Formula  Space group  Case  Theory  Result  lab value
Mg5S4Se  I4/mmm  -  DFT (LDA)  ρ 3.126 g/cm3; average nearest-neighbor distance ⟨d_NN⟩ 2.553 angstrom; cell parameter a 3.671 angstrom; unit-cell edge length c 25.91 angstrom; average nearest-neighbor distance at the 6-coordinate Mg site 2.595 angstrom  -
rock-salt SnTe  -  biaxial ε_∥ = -2%, (110) plane  DFT-PBEsol  ρ 6.799 g/cm3; average nearest-neighbor distance ⟨d_NN⟩ 3.075 angstrom; minimum distance from Sn to its nearest neighbors 3.075 angstrom; longest Sn bond length in the first coordination shell 3.128 angstrom; ε_zz (z normal to the (110) plane) 1.369 %  unstrained SnTe (cubic, Fm-3m): density = 6.445 g/cm³ (298 K)
fluorite TiO2  Fm-3m  -  DFT-PBE  ρ 4.713 g/cm3; average nearest-neighbor distance ⟨d_NN⟩ 2.091 angstrom; cell parameter a 4.828 angstrom; average nearest-neighbor distance at the 8-coordinate Ti site 2.091 angstrom  TiO2 (rutile, P42/mnm): density = 4.25 g/cm³ (from X-ray cell)
BeTe  F-43m  -  DFT-PBE  ρ 4.982 g/cm3; average nearest-neighbor distance ⟨d_NN⟩ 2.455 angstrom; cell parameter a 5.669 angstrom; average nearest-neighbor distance at the 4-coordinate Be site 2.455 angstrom  density = 5.09 g/cm³, a = 5.61 Å (sphalerite)
Hg4SSe3  Pm  -  DFT-PBEsol  ρ 7.906 g/cm3; average nearest-neighbor distance ⟨d_NN⟩ 2.604 angstrom; cell parameter a 7.030 angstrom; unit-cell parameter b 4.297 angstrom; unit-cell edge length c 7.449 angstrom; β angle of the conventional unit cell 90.03 °  -
CaPbPI  Pmm2  -  DFT-PBE  ρ 4.008 g/cm3; average nearest-neighbor distance ⟨d_NN⟩ 2.826 angstrom; cell parameter a 4.262 angstrom; unit-cell parameter b 4.735 angstrom; unit-cell edge length c 8.318 angstrom; average nearest-neighbor distance at the 4-coordinate Ca site 2.926 angstrom  -
CuAlW2O8  P2  -  DFT-PBEsol  ρ 7.840 g/cm3; average nearest-neighbor distance ⟨d_NN⟩ 1.876 angstrom; cell parameter a 4.545 angstrom; unit-cell parameter b 5.572 angstrom; unit-cell edge length c 4.903 angstrom; β angle of the conventional unit cell 90.43 °  -
B4N3Sb  P-6m2  -  rev-vdW-DF2  ρ 3.377 g/cm3; average nearest-neighbor distance ⟨d_NN⟩ 1.735 angstrom; cell parameter a 3.004 angstrom; average nearest-neighbor distance at the 3-coordinate Sb site 1.735 angstrom  -